Within MACE-MPA-0 (machine-learned potential), the neutral copper interstitial (Cu_i) in indium gallium aluminum nitride InGa2Al2N5 (space group R3m) (30-atom cell, chemical potentials of the pure elements) is found to have an E_f of 3.68 eV.
Within PET-OMat-S (machine-learned potential), a neutral vacant cadmium site (Va_Cd) (site 2 of 2) in Cd2S4SeZn3 (space group Cm) (30-atom cell, chemical potentials of the pure elements) is found to have an E_f of 3.40 eV.
Within r²SCAN, the neutral fluorine interstitial (F_i) in beta-Si2W (27-atom supercell, W-rich conditions) is found to have an E_f of 2.80 eV.
A neutral vacant silicon site (Va_Si) (site 2 of 2) in GePd6Si2 (space group P3) (27-atom cell, chemical potentials of the pure elements) was studied in AM05 (remark: doubtful: it includes the strain energy of another functional's geometry), where its E_f equals 3.47 eV.